First-principles data

When N substituting for O in a sheet of H2P2ZrO6 (1 in 18) is calculated with SevenNet-0+D3(BJ) (machine-learned potential), the substitution energy E_sub is 4.64 eV.
We ran HSE on Ni substituting for Ir in Ir2Co3 (I4/mmm) (1 in 10) (remark: doubtful: it includes the strain energy of another functional's geometry) and found that its substitution energy E_sub is -0.47 eV.
We ran r²SCAN on a neutral Ir-on-Mg antisite (Ir_Mg) (next to 1 Cu, 2 Ir, 5 La and 4 Mg) in Mg4La2IrCu (Amm2) (cell size N_atoms = 24) and found that its D(E) averaged from about 0.4 eV below to about 0.4 eV above EF is 0.569 states/eV per atom.
We ran HSE on a (1 1 1)-oriented surface of Hf6Zr2N (Fm-3m) (thickness t = 15.4 Å) (remark: doubtful: it includes the strain energy of another functional's geometry) and found that its surface formation energy is 1.89 J/m².
We ran DSH on a neutral Tl-on-Rb antisite (Tl_Rb) in RbTl3I4 (Cmmm) (cell size N_atoms = 32) and found that its computed largest gap near EF is 3.321 eV and its computed ε(lowest unoccupied) − ε(highest occupied) is 3.321 eV.
When Sr substituting for Ca (Sr_Ca) in 6R-CaSi2 (1/8 substitution) is calculated with LDA (remark: doubtful: it includes the strain energy of another functional's geometry), the substitution energy E_sub is 0.16 eV.
When a neutral N-site vacancy (V_N) (site 1 of 3) in Zr4N3 (R3m) (zirconium-rich, 28 atoms/cell) is calculated with MACE-MPA-0 (machine-learned potential), the E_form is -0.10 eV.
We ran r²SCAN on a (1 1 0)-oriented surface of BaSrPdAg (F-43m) (thickness t = 8.1 Å) and found that its surface formation energy is 0.51 J/m².
When Zr3InN (Cmcm) is calculated with LAK, the D(E) averaged from about 0.4 eV below to about 0.4 eV above EF is 0.501 states/eV per atom.
When a neutral Na-site vacancy (V_Na) in NaCaCoH6 (F-43m) (cell size N_atoms = 36) is calculated with SCAN0 (remark: doubtful), the computed largest gap near EF is 3.706 eV.
We ran HSE on CaTiF6 (Fm-3m) and found that its computed direct band gap is 7.133 eV.
When a (0 0 1)-oriented surface of MoAl (Fd-3m) (thickness t = 9.3 Å) is calculated with r²SCAN (remark: doubtful), the D(E) averaged from about 0.2 eV below to about 0.2 eV above EF is 0.448 states/eV per atom.
When a (1 1 0)-oriented surface of ordered Hf0.5Ti0.5Te2 (Imma) (thickness t = 5.5 Å) is calculated with r²SCAN, the electron affinity is 4.72 eV.
When As substituting for Te in Mg2SeTe (P4/mmm) (1 in 8) is calculated with r²SCAN, the substitution energy E_sub is 1.47 eV.
We ran r²SCAN on Sn substituting for Sb (Sn_Sb) in Sr3BSbO3 (P63/mmc) (1/6 substitution) and found that its unit-cell edge length a is 5.344 Å, its c is 13.76 Å, its average distance from the impurity site to the 8 nearest atoms is 3.465 Å and its per-atom volume change ΔV/V0 is 0.646 %.
When Fe substituting for Ni (Fe_Ni) in Sc2MnNi2 (C2/m) (1/12 substitution) is calculated with GGA-PBEsol, the substitution energy E_sub is 0.47 eV.
We ran rVV10 on a neutral Se-site vacancy (V_Se) (site 2 of 4) in CrPSe4 (P-1) (36 atoms per supercell, pure elements as reference) and found that its E_form is 0.78 eV.
When a neutral As-on-S antisite (As_S) in As2SSe2 (R-3m) (cell size N_atoms = 35) is calculated with r2SCAN+D3(BJ), the average outward breathing displacement of the defect's nearest neighbours is -0.045 Å and the maximum host-atom displacement Δr_max is 0.319 Å.
We ran WC on Hf3Zn2 (P4/mmm) and found that its D(E) averaged from about 0.2 eV below to about 0.2 eV above EF is 0.609 states/eV per atom.
We ran GGA-PBEsol on a (110) thin film of CaLa4Au5 (parent-cubic {110} orientation, thickness of about 10 Å, with replacement of the outermost calcium by lithium) and found that its D(E) averaged from about 0.2 eV below to about 0.2 eV above EF is 0.840 states/eV per atom.
We ran SOGGA on FeCo2Pt3Ni2 (P4mm) and found that its net magnetization is 1.11 μB per atom.
We ran WC on a (110) thin film of Mg8La (parent-cubic {100} orientation, thickness of about 14 Å, with replacement of the outermost magnesium by indium) and found that its computed band gap Eg is 0.00 eV.
When a neutral Sn-site vacancy (V_Sn) (site 1 of 4) in Y3Sn7 (Cmmm) (yttrium-rich, 30 atoms/cell) is calculated with GGA-PBEsol, the E_form is -0.19 eV.
We ran HSE12s on an ultrathin sheet of Hf2ZrTiSe8 (C2/m) (1-layer) and found that its computed band gap Eg is 0.87 eV.